Calculated properties

gaseous In(OAc), name: (acetato)indium by CCSD(T)//ωB97X-D3(BJ) (remark: not checked against measurements) → IE_v 9.06 eV, adiabatic ionization energy 8.85 eV, VEA 0.15 eV, EA_ad 0.20 eV, VDE of the anion 0.39 eV